otherwise adsorbate-free GaAs(110) surface, reaction In(CH3)2* → InCH3* + CH3* (decomposition of an adsorbed fragment; the group's CH3 moves to a surface Ga atom that is three or more bonds from its site, and its In atom bonds to a surface As atom that is two bonds from its site) at two bonded surface atoms (Ga-CH3 and As-In(CH3)2), 1.35 nm² cell by r²SCAN+rVV10 (remark: the saddle covers only part of the step; the surface rearranged as it relaxed) → Bader charge of the reacting As atom at the transition state -0.83 e, Bader charge of the reacting Ga atom at the transition state 0.83 e, Bader charge of the reacting In atom at the transition state 1.10 e, Bader charge of the reacting C atom at the transition state -0.54 e